r2SCAN predicts that RbK2TbV2O8(0001) (space group P-3m1) (terminated by a half layer of Rb over O) has an outward relaxation of surface Rb atoms relative to the slab center of -0.11 Å.
r2SCAN+rVV10 gives SnS (010) (space group Cmc2<sub>1</sub>) (Sn termination above S) an outward relaxation of surface Sn atoms relative to the slab center of 0.00 Å.
r2SCAN predicts that the (100) surface of Cu6GaO8 (space group Fm-3m) (ending in half a plane of Cu2Ga over 2 O) has an outward relaxation of surface Cu atoms relative to the slab center of -0.66 Å and an outward relaxation of surface Ga atoms relative to the slab center of -0.43 Å.
r2SCAN gives La<sub>6</sub>BO<sub>6</sub>N<sub>3</sub> (010) (space group Cmcm) (2 O termination above LaN) an outward relaxation of surface O atoms relative to the slab center of -0.12 Å.